Simulation summary

crystal  space group  system  theory  remark  E_form [eV]
tetragonal Zr2AuZn  P4/mmm, tetragonal  neutral Zn-on-Au antisite defect, 32-atom supercell, elemental reference states  SOGGA  doubtful: it includes the strain energy of another functional's geometry  0.5
BaZnCl4  Pbcn  neutral Cl vacancy (site 1 of 2), 24-atom cell, from the pure elements  PET-OMat-S (machine-learned potential)  -  3.7
orthorhombic Rh3CuAl4  Pmmm, orthorhombic  neutral Al-on-Rh antisite defect (site 1 of 2), 32-atom supercell, elemental reference states  GGA-PBEsol  -  2.4
Ba2SrAg2  P4/mbm  neutral Ag vacancy, 30-atom cell, from the pure elements  GGA-PBEsol  -  0.7
monoclinic Y6ScAlN8  P2/m, monoclinic  neutral Sc-on-Y antisite defect (site 1 of 4), 32-atom supercell, elemental reference states  TM  doubtful: it includes the strain energy of another functional's geometry  -0.2
Ge11SiC4  Pm  neutral Ge vacancy (site 5 of 11), 48-atom cell, from the pure elements  AM05  doubtful: it includes the strain energy of another functional's geometry  -0.1
Hf3NbCN2  Imm2  neutral Hf vacancy (site 2 of 3), 35-atom cell, from the pure elements  PET-OMAD-S (machine-learned potential)  -  3.5
orthorhombic Sc3Fe4Ge2Si2  Immm, orthorhombic  neutral Sc-on-Ge antisite defect, 33-atom supercell, elemental reference states  r²SCAN  not the ground state  2.5
tetragonal PtAu2Zn  P4/mmm, tetragonal  neutral vacancy on the Au sublattice, 32-atom supercell, elemental reference states  GGA-PBEsol  -  1.0
trigonal Ca3STe2  P-3m1, trigonal  neutral Ca interstitial, 24-atom supercell, elemental reference states  GGA-PBEsol  -  3.0
tetragonal CaLa2In  P4/mmm, tetragonal  neutral vacancy on the Ca sublattice, 32-atom supercell, elemental reference states  r²SCAN  -  0.5
tetragonal Co9B2Ge4  I-42m, tetragonal  neutral O in an interstitial position, 30-atom supercell, elemental reference states  GGA-PBEsol  -  0.6
orthorhombic In4AlP3As2  Imm2, orthorhombic  neutral Al-on-P antisite defect (next to 4 In), 30-atom supercell, elemental reference states  r²SCAN  doubtful  3.0
monoclinic MgCdZn3O5  Cm, monoclinic  neutral vacancy on the Zn sublattice (site 2 of 3), 30-atom supercell, elemental reference states  GGA-PBEsol  -  5.9
InAl2B2As5  P1  neutral B-on-Al antisite (site 1 of 2), 30-atom cell, from the pure elements  LDA  doubtful: it includes the strain energy of another functional's geometry  1.8
monoclinic PdNi3N  C2/m, monoclinic  neutral vacancy on the Ni sublattice (site 2 of 3), 30-atom supercell, elemental reference states  r²SCAN  -  0.6
orthorhombic V2O5  Fdd2, orthorhombic  neutral H in an interstitial position, O-rich environment, 28 atoms per supercell  WC  doubtful: it includes the strain energy of another functional's geometry  -0.2
trigonal HfNbCN  P3m1, trigonal  neutral vacancy on the Hf sublattice (next to 6 N), 32-atom supercell, elemental reference states  GGA-PBEsol  -  4.0
Sc3Ge4  Cmcm  neutral Ge interstitial, 42-atom cell, Ge-rich  PET-OMAD-S (machine-learned potential)  -  1.5
V6MoFe  P4/mmm  neutral Fe-on-V antisite (site 2 of 3), 32-atom cell, from the pure elements  MACE-MPA-0 (machine-learned potential)  -  -0.2
CoNi3Cu4  Cmm2  neutral Cu-on-Co antisite, 32-atom cell, from the pure elements  MACE-MPA-0 (machine-learned potential)  -  -0.4
cubic LaPo  Fm-3m, cubic  neutral Po interstitial, Po-rich environment, 32 atoms per supercell  rev-vdW-DF2  doubtful: it includes the strain energy of another functional's geometry  1.8
Fe7NiB4  Amm2  neutral B vacancy, 36-atom cell, from the pure elements  SevenNet-0 (machine-learned potential)  -  1.3
tetragonal MgScPd6  P4/mmm, tetragonal  neutral vacancy on the Pd sublattice (next to 8 Pd and 4 Sc), 32-atom supercell, elemental reference states  AM05  doubtful: it includes the strain energy of another functional's geometry  1.8